According to r2SCAN+rVV10, the NaF (100)/Ca4Al6O13 (100) interface has an interface separation energy of 0.708 J m-2, a minimum interfacial distance of 1.81 angstrom and an interface dipole of 0.810 eV.

At the r2SCAN+rVV10 level, the YF3 (101)/YSF (0001) interface shows an interface separation energy of 1.27 J m-2, a minimum interfacial distance of 2.17 angstrom and an interface dipole of -0.400 eV.

At the r2SCAN+rVV10 level, P-3m1 HfS2(0001) on F-43m BN(100), fit 2 shows an interface separation energy of 0.358 J m-2, a minimum interfacial distance of 2.92 angstrom and an interface dipole of 0.234 eV.

At the r2SCAN+rVV10 level, P4/nmm PbClF(001) on P4/nmm PrOCl(001) shows an interface separation energy of 0.652 J m-2, a minimum interfacial distance of 3.07 angstrom and an interface dipole of -0.348 eV.

According to r2SCAN+rVV10, the Hf (0001)/hexagonal GaN (0001)B interface, lattice match 3 (remark: this method failed a lab check: work of separation) has an interface separation energy of 5.07 J m-2.

According to r2SCAN+rVV10, the AgCl (100)/Zn3P2 (100) interface, lattice match 2 has an interface separation energy of 1.01 J m-2, a minimum interfacial distance of 2.34 angstrom and an interface dipole of -0.272 eV.

At the r2SCAN+rVV10 level, the YNbO4 (010)/LaNbO4 (22-1) interface shows an interface separation energy of 1.27 J m-2, a minimum interfacial distance of 2.28 angstrom and an interface dipole of 0.210 eV.

At the r2SCAN+rVV10 level, the BaO (100)/KDyS2 (10-11) interface shows an interface separation energy of 0.369 J m-2, a minimum interfacial distance of 2.61 angstrom and an interface dipole of 0.426 eV.

At the r2SCAN+rVV10 level, the Cu (100)/TbMg (100) interface shows an interface separation energy of 2.71 J m-2, a minimum interfacial distance of 2.59 angstrom and a CPD of 1.66 eV.

According to r2SCAN+rVV10, the LiF (100)/BaO2 (001) interface has an interface separation energy of 0.346 J m-2, a minimum interfacial distance of 2.39 angstrom and an interface dipole of -0.0409 eV.

According to r2SCAN+rVV10, the SrMg2Sb2 (10-11)/BaMg2Sb2 (10-11) interface has an interface separation energy of 1.04 J m-2, a minimum interfacial distance of 2.86 angstrom and an interface dipole of 0.234 eV.

According to r2SCAN+rVV10, the NaCl (100)/RbPrSe2 (10-14) interface has an interface separation energy of 0.312 J m-2, a minimum interfacial distance of 2.99 angstrom and an interface dipole of -0.0355 eV.

According to r2SCAN+rVV10, P63/mmc Os(10-10) on Pnma Nb2C(100) has an interface separation energy of 4.51 J m-2, a minimum interfacial distance of 2.22 angstrom and a CPD of 1.76 eV.

At the r2SCAN+rVV10 level, the Na2O (111)/Ca3SiO (110) interface shows an interface separation energy of 0.828 J m-2, a minimum interfacial distance of 2.17 angstrom and an interface dipole of -1.55 eV.

At the r2SCAN+rVV10 level, the V3Sn (100)/SnO2 (100) interface (remark: this method failed a lab check: work of separation) shows an interface separation energy of 3.94 J m-2.

At the r2SCAN+rVV10 level, the MgBr2 (0001)/BAs (110) interface shows an interface separation energy of 0.208 J m-2, a minimum interfacial distance of 3.69 angstrom and an interface dipole of -0.125 eV.

At the r2SCAN+rVV10 level, the Ho (0001)/NiSi (111) interface shows an interface separation energy of 3.96 J m-2, a minimum interfacial distance of 2.56 angstrom and a CPD of -1.11 eV.

According to r2SCAN+rVV10, the SnS2 (0001)/rhombohedral Al2O3 (0001) interface has an interface separation energy of 0.401 J m-2, a minimum interfacial distance of 2.71 angstrom and an interface dipole of -0.729 eV.

At the r2SCAN+rVV10 level, the TiC (100)/body-centered cubic W (110) interface shows an interface separation energy of 4.51 J m-2, a minimum interfacial distance of 2.12 angstrom and a CPD of -0.406 eV.

According to r2SCAN+rVV10, Fm-3m Cu(100) on P63mc BeO(10-10) (remark: this method failed a lab check: work of separation) has an interface separation energy of 0.881 J m-2.

At the r2SCAN+rVV10 level, the Ti2AlC (0001)/La2O2S (0001) interface (remark: this method failed a lab check: work of separation) shows an interface separation energy of 2.30 J m-2.

At the r2SCAN+rVV10 level, the cubic ZnS (110)/rhombohedral GeTe (11-20) interface shows an interface separation energy of 0.263 J m-2, a minimum interfacial distance of 2.70 angstrom and an interface dipole of 0.300 eV.

At the r2SCAN+rVV10 level, the SnO2 (100)/Ba2ZrS4 (001) interface shows an interface separation energy of 1.09 J m-2, a minimum interfacial distance of 2.43 angstrom and an interface dipole of 2.79 eV.

At the r2SCAN+rVV10 level, the trigonal La2O3 (0001)/CaMg2N2 (0001) interface shows an interface separation energy of 0.750 J m-2, a minimum interfacial distance of 2.16 angstrom and an interface dipole of -0.665 eV.